Calculated properties

Y$_{4}$Ga$_{2}$N(001) surface (I4/mmm), 22.3 Å thin film by r2SCAN meta-GGA → density of states within about 0.2 eV of the Fermi energy 0.470 states/eV per atom
PdCuZnAl (F-43m), (110) surface, 4.2 Å film by DFT (PBEsol) (remark: doubtful: the k-mesh, or the interpolation on it, may be too coarse) → density of states within about 0.2 eV of the Fermi energy 0.558 states/eV per atom
Sc$_{6}$FeSe$_{2}$(10$\bar{1}$0) surface (P$\bar{6}$2m), 12.7 Å thin film by HISS → density of states within about 0.2 eV of the Fermi energy 0.477 states/eV per atom
SrLaIr2Ga2 (P-3m1) by DFT (PBEsol) → density of states within about 0.2 eV of the Fermi energy 0.623 states/eV per atom
B19 TiPt(110) surface (Pmma), 7.1 Å thin film by HSE06 hybrid DFT → density of states within about 0.2 eV of the Fermi energy 0.498 states/eV per atom
Ca$_{4}$RhAg$_{3}$(10$\bar{1}$0) surface (R$\bar{3}$m), 7.3 Å thin film by HSEsol (remark: doubtful) → density of states within about 0.2 eV of the Fermi energy 0.321 states/eV per atom
Au2Cu (Pnma), (010) surface, 6.0 Å film by r2SCAN meta-GGA (remark: doubtful) → density of states within about 0.2 eV of the Fermi energy 0.303 states/eV per atom
Ti$_{2}$Nb$_{3}$Ru$_{5}$ (C2/m) by r2SCAN meta-GGA → density of states within about 0.2 eV of the Fermi energy 0.647 states/eV per atom
TiZnBi(001) surface (I4/mmm), 13.7 Å thin film by DFT-LDA → density of states within about 0.2 eV of the Fermi energy 0.651 states/eV per atom
La$_{2}$RuPd(110) surface (Fm$\bar{3}$m), 5.0 Å thin film by mBEEF → density of states within about 0.2 eV of the Fermi energy 0.626 states/eV per atom
BaIrNiCu (R3m) by DFT-LDA → density of states within about 0.2 eV of the Fermi energy 0.657 states/eV per atom, mean magnitude of the group velocity on the Fermi surface 2.599 10⁵ m/s
ScHfP$_{2}$(110) surface (I4$_{1}$/amd), 9.2 Å thin film by r2SCAN meta-GGA → density of states within about 0.2 eV of the Fermi energy 0.331 states/eV per atom
MgY$_{2}$Sc, thin (110)-oriented layer, thickness ≈ 7 Å, Al substituted for the outermost Mg by r2SCAN meta-GGA → density of states within about 0.2 eV of the Fermi energy 1.358 states/eV per atom
ordered LaP$_{0.8}$Sb$_{0.2}$(100) surface (C2/m), 6.2 Å thin film by DFT (PBEsol) → density of states within about 0.2 eV of the Fermi energy 0.651 states/eV per atom
Zr4CoPt (I422) by r2SCAN+rVV10 → density of states within about 0.2 eV of the Fermi energy 1.240 states/eV per atom
TiCrN(100) surface (P4/nmm), 7.3 Å thin film by DFT-LDA → density of states within about 0.2 eV of the Fermi energy 0.890 states/eV per atom, maximum spin magnetic moment on a single atom 0.000 μ_B
NbSiSe (P4/nmm), nanosheet, thickness 1 layer by DFT-LDA → density of states within about 0.2 eV of the Fermi energy 0.417 states/eV per atom
Y$_{3}$AsS$_{2}$ (P$\bar{3}$m1) by r2SCAN-L → density of states within about 0.2 eV of the Fermi energy 0.384 states/eV per atom
TbB$_{6}$(111) surface (Pm$\bar{3}$m), 9.4 Å thin film by DFT (PBEsol) (remark: doubtful) → density of states within about 0.2 eV of the Fermi energy 0.911 states/eV per atom
Sr2Ag2In (P4/mbm), (100) surface, 8.1 Å film by r2SCAN meta-GGA (remark: doubtful) → density of states within about 0.2 eV of the Fermi energy 0.637 states/eV per atom
ScRh$_{2}$Si(100) surface (I4/mmm), 8.2 Å thin film by optB88-vdW → density of states within about 0.2 eV of the Fermi energy 0.450 states/eV per atom
Ta2NbGa2 (P4/mbm) by HSE06 hybrid DFT → density of states within about 0.2 eV of the Fermi energy 0.258 states/eV per atom
Pd$_{2}$AsTe(11$\bar{2}$0) surface (P$\bar{6}$m2), 7.9 Å thin film by optB86b-vdW → density of states within about 0.2 eV of the Fermi energy 0.499 states/eV per atom
TaMoAs2 (P-3m1), (10-10) surface, 5.7 Å film by MS-PBEl → density of states within about 0.2 eV of the Fermi energy 0.786 states/eV per atom